DFT results

Compound & Space group & System & Method & Remark & Result \\
\hline
Zn5Ag4Sc2 & #69 & - & r²SCAN & - & hyperbolic spectral bandwidth Δ(ħω) 0.00 eV; avg. Im ε_inter for λ from 800 to 2500 nm 42 \\
Zn6CuTi2 & #65 & - & r²SCAN & metallic, and in good metals electrons carry most of the heat & B/G ratio 1.97; longitudinal acoustic velocity 5.05 km s⁻¹; vt 2.78 km s⁻¹; average sound velocity 3.10 km s⁻¹; T_Debye 378 K; minimum lattice thermal conductivity κ_min 0.99 W/mK \\
WGaCoO6 & #102 & - & r2SCAN+U & - & distance between the nearest cobalt and oxygen atoms 1.90 Å; distance between the nearest tungsten and oxygen atoms 1.90 Å; distance between the nearest gallium and oxygen atoms 1.93 Å \\
AgLaBaSe2S & #63 & - & r2SCAN+rVV10 & - & mean net atomic charge of Ag from Bader analysis 0.17 e; mean net atomic charge of Ba from Bader analysis 1.48 e; mean net atomic charge of La from Bader analysis 1.84 e; mean net atomic charge of Se from Bader analysis -1.16 e; mean net atomic charge of S from Bader analysis -1.17 e \\
Cs2LiNbSe4 & Fddd & - & r2SCAN+rVV10 shifted to the HSE06 gap & - & a-axis refractive index at 589 nm 2.39; nb(589 nm) 2.30; refractive index along the c axis at 589 nm 2.27 \\
VNbGaO6 & #102 & - & r2SCAN+U & - & volumetric mass density 5.45 g/cm^3 \\
Cu5Ni6Ge & #71 & - & r²SCAN & - & DOS(EF) 0.57 per eV per atom \\
Sn2PdSrGe & #107 & - & r²SCAN & - & Sr 4d contribution to N(EF) in states per eV per Sr atom 0.20; Pd 4d contribution to N(EF) in states per eV per Pd atom 0.16; Sn 5s contribution to N(EF) in states per eV per Sn atom 0.053; Sn 5p contribution to N(EF) in states per eV per Sn atom 0.30; Ge 4s contribution to N(EF) in states per eV per Ge atom 0.023; Ge 4p contribution to N(EF) in states per eV per Ge atom 0.35 \\
Al3In2IrSc3 & #189 & - & r²SCAN & - & Vzz(Sc) 1.38 ×10²¹ V/m²; EFG asymmetry parameter η at the Sc site 0.23; size of the Sc NMR quadrupolar coupling CQ 7.32 MHz; highest-frequency Sc NQR line 1.56 MHz; Vzz(In) -8.19 ×10²¹ V/m²; EFG asymmetry parameter η at the In site 0.00 \\
AuScY2 & #44 & - & r²SCAN & - & ε′(633 nm) -1.8; optical dielectric constant (imaginary part, 633 nm) 12 \\
RuFe3 & #123 & - & r²SCAN & - & E_f 0.02 eV per atom \\
PdNi3V2 & #25 & - & r²SCAN & - & elastic stiffness constant C11 260 GPa; elastic stiffness constant C12 225 GPa; elastic stiffness constant C13 119 GPa; elastic stiffness constant C22 284 GPa; elastic stiffness constant C23 194 GPa; elastic stiffness constant C33 361 GPa \\
NiMnO3H & #36 & - & r2SCAN+U & - & formation energy relative to the convex hull 0.0 meV per atom; volumetric mass density 4.88 g/cm^3 \\
In3Pd2Ir & #65 & recoil-free γ-ray resonance absorption by iridium-193 & r²SCAN & - & Ir isomer shift relative to Ir metal -1.27 mm/s \\
uranyl fluoride & #166 & - & r2SCAN+rVV10 & - & uranium 6d occupation number per atom 1.5; centroid of the occupied U 6d PDOS (E_VBM = 0) -3.26 eV; uranium 5f occupation number per atom 2.6; centroid of the occupied U 5f PDOS (E_VBM = 0) -1.45 eV; oxygen 2p occupation number per atom 4.2; centroid of the occupied O 2p PDOS (E_VBM = 0) -1.93 eV \\
In2Au2Sr & #62 & - & r²SCAN & - & elastic stiffness constant C11 93.6 GPa; elastic stiffness constant C12 43.3 GPa; elastic stiffness constant C13 55.5 GPa; elastic stiffness constant C22 99.1 GPa; elastic stiffness constant C23 51.2 GPa; elastic stiffness constant C33 87.0 GPa \\
Yb5Pt2 & C2/c & - & r²SCAN & - & DOS(EF) 0.87 per eV per atom \\
C10H14B2CdCl4N2O4 & P-1 & - & HSE06 & - & computed Eg 3.58 eV \\
NbRb3F8 & #186 & - & r²SCAN & - & rubidium 4p occupation number per atom 6.0; centroid of the occupied Rb 4p PDOS (E_VBM = 0) -8.03 eV; niobium 4d occupation number per atom 2.1; centroid of the occupied Nb 4d PDOS (E_VBM = 0) -5.24 eV; fluorine 2p occupation number per atom 5.6; centroid of the occupied F 2p PDOS (E_VBM = 0) -3.20 eV \\
BiAu2 & #227 & - & r²SCAN & - & reflectance trough wavelength 580 nm; reflectance at the dip 51 % \\
CoCa2Si & #160 & - & r2SCAN+rVV10 & - & cobalt 3d occupation number per atom 8.1; mean energy of the filled cobalt 3d states measured from the Fermi level -1.56 eV; silicon 3p occupation number per atom 3.6; mean energy of the filled silicon 3p states measured from the Fermi level -2.73 eV \\
Bi6MoO12 & R-3 & - & r²SCAN & - & effective mass of conduction electrons within the a–b plane 1.4 m₀; electron effective mass along the c axis 1.1 m₀ \\
Zr2S & #194 & - & r²SCAN & - & shear modulus 67.5 GPa; Young modulus 172 GPa; Poisson's ratio 0.27; volumetric mass density 5.81 g/cm^3; bulk modulus of elasticity 124 GPa; universal anisotropy index A^U 0.29 \\
Ni8Ge2As & #71 & - & r²SCAN & - & worst-axis ρ0λ 21.0 ×10⁻¹⁶ Ω m² \\
C36H26S4 & #2 & - & HSE06 & - & computed minimum vertical gap between the valence and conduction bands 1.33 eV; computed energy gap including spin-orbit interaction 1.33 eV \\
RuTaTi4 & #12 & - & r²SCAN & - & volume per atom 16.3 A^3/atom \\
MgHf5 & P-62m & - & r²SCAN & - & volume per atom 22.1 A^3/atom \\
ZnCu4 & #87 & - & r²SCAN & - & mean Cu Bader volume 11.9 Å3; mean Zn Bader volume 11.6 Å3 \\
AlRu5Ti2B2 & #127 & - & r²SCAN & - & volume-normalized absorption cross section of a small nanosphere in water (400–700 nm) 8.5 μm²/μm³; volume-normalized absorption cross section of a small nanosphere in water (700–1350 nm) 5.2 μm²/μm³ \\
Yb2Na4GeP4 & #9 & - & r²SCAN & - & magnetization M 0.01 μB per atom \\
Al4CdSb4S & #160 & - & r2SCAN+rVV10 & - & shear modulus 28.8 GPa; Young modulus 74.1 GPa; Poisson's ratio 0.28; volumetric mass density 4.33 g/cm^3; bulk modulus of elasticity 57.1 GPa; universal anisotropy index A^U 0.60 \\
manganese aluminum germanide & #8 & - & r²SCAN & - & DOS(EF) 0.29 per eV per atom \\